* gas-phase dissociative electron attachment e⁻ + ZrCp2Me → ZrCpMe + Cp⁻: r2SCAN-D4//ωB97X-D3(BJ) (remark: not checked against measurements) thermochemical threshold Eth(0 K) 2.78 eV